Computed values

When YGaSe2 (space group R-3m) is calculated with WC, the electron effective mass m* is 0.54 m₀.

We ran DFT-PBEsol on Hf$_2$Pt$_2$AlSb (space group I-42d) (remark: without LO-TO splitting) and found that its top zone-centre optical mode is 301 1/cm.